formula & space group & case & functional & result \\
\hline
tetragonal Mg$_{6}$CoMnO$_{8}$ & P4/mmm & at 300 K & r²SCAN+U & lattice thermal conductivity (a) 26 W/(m K); lattice thermal conductivity (b) 26 W/(m K); lattice thermal conductivity (c) 26 W/(m K) \\
MgZnSe2 & P3m1 & at 300 K & r²SCAN+rVV10 & lattice thermal conductivity within one 100 nm grain (a) 8.0 W/(m K); lattice thermal conductivity within one 100 nm grain (b) 8.0 W/(m K); lattice thermal conductivity within one 100 nm grain (c) 6.0 W/(m K) \\
orthorhombic Cu$_{2}$HgSnS$_{4}$ & Pmn2$_{1}$ & n-type conduction & HSE06+SOC & Seebeck coefficient at 300 K (doping 1e+18 per cm³) -222 μV/K; Seebeck coefficient at 300 K (doping 1e+19 per cm³) -79 μV/K; Seebeck coefficient at 300 K (doping 1e+20 per cm³) -24 μV/K \\
tetragonal NpCuPO & P4/nmm & - & DFT-r2SCAN & formation energy -1.90 eV per atom \\